Simulation summary

Li2BeH4 [Fd-3m]; BSE on r²SCAN; linear dichroism in Be K-edge XAS: 0.000 Mb; BSE core-exciton binding energy of the first Be K-edge peak: 1.4 eV